Simulation summary

Formula, Symmetry, Functional, Remark, Energy of mixing from Si5C3Ge2 and Si5C3Sn2 in the Imm2 structure [meV/atom]
Si5C3SnGe, Cm, HSE06, doubtful: the cell and its end members may not have kept one structure, 14.73